{"formula": "tetragonal BeCN2", "sg": "I-4m2, No. 119", "case": "N interstitial (N_i)", "xc": "r²SCAN with HSE06 band edges", "no. of unpaired electrons for defect charge +1": 0.00, "no. of unpaired electrons for defect charge 0": 1, "no. of unpaired electrons for defect charge -1": 0.00, "no. of unpaired electrons for defect charge -2": 1, "no. of unpaired electrons for defect charge -3": 0.00}
{"formula": "tetragonal AlGaBaTe4", "sg": "P4/nbm, No. 125", "case": "vacant Al site (VAl)", "xc": "r²SCAN+rVV10 with HSE06 band edges", "remark": "further charges may be stable", "no. of unpaired electrons for defect charge +2": 1, "no. of unpaired electrons for defect charge +1": 0.00, "no. of unpaired electrons for defect charge -1": 0.00, "no. of unpaired electrons for defect charge -2": 1}
{"formula": "monoclinic gallia", "case": "Ga-site Fe (FeGa), lattice site 4i, frac. coords [0.34, 0, 0.19]", "xc": "r²SCAN with HSE06 band edges", "no. of unpaired electrons for defect charge +2": 3, "no. of unpaired electrons for defect charge +1": 2, "no. of unpaired electrons for defect charge 0": 5, "no. of unpaired electrons for defect charge -1": 4}
{"formula": "monoclinic AgSnO5P", "sg": "C2/c, No. 15", "case": "vacant Ag site (VAg)", "xc": "r²SCAN with HSE06 band edges", "remark": "further charges may be stable", "no. of unpaired electrons for defect charge 0": 1, "no. of unpaired electrons for defect charge -1": 0.00}